Crystal	System	Method	Remark	Portion of the band attributable to the stated motion [%]
α-cristobalite SiO2(101) slab bearing 4.9 single silanols (≡Si-OH) per square nanometer of surface	band of the torsion of OH bonded to Si (mixed with the rock of CH3 bonded to N; the higher in wavenumber of 2 such; one mode per cell) at the reacting site after the step Al-O-H* + Hf(NMe2)4 → Al-O-Hf(NMe2)3* + HNMe2 (earlier: AlMe3 monomer binds at O-H and loses Me as CH4, then H2O replaces the grafted group's Me with OH, releasing CH4 (twice)), in-plane cell area of 1.6 nm²	r2SCAN+rVV10	the product may have lower forms	45